First-principles data

(103)-oriented BaMg5Ag2 surface (Immm); RPBE; ΔE_H (RPBE) -0.203 eV; ΔE_CO* (RPBE) -0.25 eV; DFT-RPBE adsorption energy of atomic hydrogen minus that of CO 0.05 eV
(110)-oriented Ba5Pt3 surface (C2/m); RPBE; ΔE_H (RPBE) -0.169 eV; ΔE_CO* (RPBE) -0.97 eV; DFT-RPBE adsorption energy of atomic hydrogen minus that of CO 0.80 eV